First-principles data

The reaction [C4H10N]H* + RuO4 → [C4H10N]ORuO2(OH)* at a full inhibitor layer of butylamine (bound by BuNH2 → C4H11N*; 1.7 per nm²) on amorphous Si3N4 with surface densities of 4.3 NH2 and 4.3 NH per nm² (slab cell with a surface area of 1.16 nm²) was studied in r2SCAN+rVV10 (remark: one patch of a glass that a learned potential made; the slab has a lower form), where its q_Bader of the reacting C atom at the transition state equals -0.09 e and its q_Bader of the reacting H atom at the transition state equals 0.38 e.
the aqueous cleavage of the Si-Si bond of SiH2(OH)-SiH2CH3 (a cluster model of carbon-doped silicon) by F⁻ (3 further explicit waters, etchant at 1 mol/L, an alternative to the lowest path found, associative path) was studied in ωB97M-V/C-PCM//B3LYP-D4 (remark: this method missed its lab check; rough, as a constrained structure stands in for a saddle), where its ΔG‡(25 °C, largest rise from reactants or any earlier minimum) equals 79.4 kJ mol⁻¹.
Within LAK + Boltzmann transport with a constant mean free path, monoclinic RbTe6 (C2/c) (relaxed using the r2SCAN functional, b the shortest axis and c the longest) (remark: the same calculation in r2SCAN missed its lab check; without dispersion, so weakly bound layers or chains may lie too far apart; so anisotropic that a polycrystal's value can lie far from the mean; numerically unsure, as it hardly conducts in one direction) is found to have a 295 K Hall concentration (unsigned, from the mean Hall coefficient) of 0.170 ×10²² cm⁻³.
Within a collision-limit estimate on ωB97M(2)//PBE0-D3(BJ), the gas-phase reaction SnF4(C2H4) → SnF4 + C2H4 (remark: not checked against measurements; a ligand is only loosely held; at the collision or kT/h limit) is found to have an upper-bound log10 k(p→∞) at 300 °C, with k in s⁻¹ of 13.1.